Computed values

TiPS₃ [R3̄] was studied in PBE+D3(BJ), where its ΔE_f equals -0.83 eV/atom.
Within r2SCAN meta-GGA, a neutral Zn vacancy in ZnTe [F-43m] (32-atom cell) (remark: doubtful) is found to have a total magnetization of the cell of 0.238 Bohr magnetons and a largest single-site spin moment (m_max) of 0.022 Bohr magnetons.
A neutral silicon-on-titanium antisite (SiTi) (8-fold site) in Ti₅Si₃ [P6₃/mcm] (cell size N_atoms = 32) was studied in r2SCAN meta-GGA, where its DOS within ~0.4 eV of E_F equals 0.641 states/eV per atom.
Within DFT (PBEsol), the (100) TiIrSi₂ surface [Pmn2₁] (thickness t = 5.9 Å) is found to have a surface energy σ of 1.65 J m⁻².
Cu substituting for Zn (site 2 of 5) in HgZn5SeTe5 [P3m1] (1 in 15) was studied in DFT (PBEsol) (remark: doubtful), where its total magnetization of the cell equals 0.471 Bohr magnetons and its largest single-site spin moment (m_max) equals 0.045 Bohr magnetons.
In₂Al₃B₃N₈ [Pm] was studied in PET-OMAD-S (machine-learned potential), where its volume per atom equals 9.6 Å^3/atom.
Within GFN1-xTB (tight binding), a sheet of NbW2S6 is found to have a DOS within ~0.4 eV of E_F of 0.521 states/eV per atom.
Experimentally, the (110) surface of AlSb (F-43m) has an electron affinity of 3.65 eV (single crystal, (110) face, photoelectric threshold minus gap). Within DFT (PBEsol), the (110) zinc-blende AlSb surface (thickness t = 4.4 Å) is found to have an electron affinity χ of 3.81 eV.
Within r2SCAN+rVV10, ordered HfSe₁.₅S₀.₅ [Cm] (remark: doubtful) is found to have a CBM effective mass of 0.47 m_e.
the (112̄0) ordered Ga₀.₅Al₀.₅N surface [R3̄m] (thickness t = 5.8 Å) was studied in DFT (PBE), where its vacuum work function equals 4.72 eV.
Neutral interstitial germanium (Geᵢ) in CGe₄Si₇ [Cm] (cell size N_atoms = 36) was studied in r2SCAN meta-GGA, where its maximum host-atom displacement Δr_max equals 2.063 Å.
An indium substitutional on tin (InSn) in tetragonal BaSnF₄ (1 of 4 replaced) was studied in rev-vdW-DF2, where its total magnetization of the cell equals 0.998 Bohr magnetons and its largest single-site spin moment (m_max) equals 0.383 Bohr magnetons.